Calculated properties

PBEsol on HSE06 geometries run on aluminum nitride, (Mg_Al + Ga_Al) complex, charge 0, spin 1/2, about Cs symmetry, nucleus: N with 3 Al at 1.88 to 1.89 Å and 1 Ga at 1.95 Å, 2.99 Å from the atom with the most spin finished: a_iso(¹⁴N) = 1.78 MHz, ¹⁴N anisotropic hyperfine constant b (A∥ = a + 2b) = 3.44 MHz, ¹⁴N NQCC = 1.43 MHz, N↑ − N↓ in the atom's Voronoi cell = 0.067 electrons